Within r²SCAN+rVV10, a surface Si atom (bonded to Cl and 2 Si, and to O of the adsorbate; 1.9 Å below the adsorbate-free surface's top heavy atom) beside reacted SO2 (inserted into a surface Si-Si bond) on Cl-terminated Si(100)-(2×1) (one Cl per dimer atom) (adsorption density 0.85 nm⁻²) (remark: other products may be lower) is found to have a bond length Si-Cl of 2.04 Å, a shortest bond length Si-Si of 2.33 Å, a longest bond length Si-Si of 2.35 Å and a bond length Si-O (to the adsorbate) of 1.67 Å.